## MgWN2 (space group P21/m, No. 11)
r²SCAN+rVV10 results
incompressibility: 251 GPa

## Pd3B (space group C2/m, No. 12)
r2SCAN meta-GGA results
incompressibility: 160 GPa

## Mg3Si2Te6 (space group P-31c, No. 163)
r2SCAN meta-GGA results
incompressibility: 33 GPa

## La2Ni2Se (space group P63/mmc)
r2SCAN meta-GGA results
incompressibility: 78 GPa

## BiNb3O10 (space group P-1, No. 2)
r2SCAN meta-GGA results
incompressibility: 116 GPa

## Ti4Nb4Re4Hg3 (space group I4/mmm, No. 139)
r2SCAN meta-GGA results
incompressibility: 160 GPa

## CaRh2ZnP (space group P4/nmm, No. 129)
r2SCAN meta-GGA results
incompressibility: 135 GPa

## ThZr2Ge2N (space group Pmmn, No. 59)
r2SCAN meta-GGA results
incompressibility: 147 GPa